First-principles data

[r2SCAN] Ir segregated at the Σ9 (114)[1-10] symmetric tilt grain boundary in bcc Mo, Mo substitutional site, 1.3 Å off the boundary plane, 1 solute/0.84 nm² (remark: this method missed its lab check): segregation energy ΔE_seg from a bulk Mo substitutional site (negative if bound) = -0.99 eV
[RPBE] interfacial Hf in the Mo(110)/N-TiN(111) coincidence interface (N-terminated TiN), 0.98 nm² of interface per solute atom, surface cell ratio 14:13, relative rotation 0.8°, residual TiN strain 0.2% / -2.7% (remark: not checked against measurements; an idealized interface, with no sites tried inside the TiN): minimum segregation energy over all sites, relative to a substitutional site in bulk Mo (negative if bound) = -1.29 eV